Simulation summary

[ωB97M-V//ωB97X-D3(BJ)] gaseous SiF4(NH3), name: amminetetrafluorosilicon: N(2p) character of the hole left by vertical ionisation = 49 %, F(2p) character of the hole left by vertical ionisation = 44 %, N(2s) character of the hole left by vertical ionisation = 5 %, rms radius of the orbital vacated by ionization without geometry relaxation = 1.6 Å